DFT results

r²SCAN+rVV10 predicts that rhombohedral lithium orthotellurate (Li₆TeO₆) (R3̄) has a formation energy of -2.00 eV/atom.

r2SCAN meta-GGA gives rhombohedral Ti₆NbMo (R3̄m) a density of 5.81 g/cm³, an energy above competing phases of 80 meV/atom, a cohesive energy of 4.98 eV/atom and a states at Fermi level of 1.42 per eV per atom.

DFT (PBEsol) gives rhombohedral Ni₃CdInS₂ (R3̄m) a formation energy of -0.44 eV/atom.

DFT (PBEsol) predicts that trigonal BaLaCu₂Sb₂ (P3̄m1) has a logarithmic mean energy of the phonons that couple of 10.1 meV, a London penetration depth without defects of 103 nm, a coherence length without defects of 2297 nm and a product of λ and the phonons' mean square energy of 47 meV².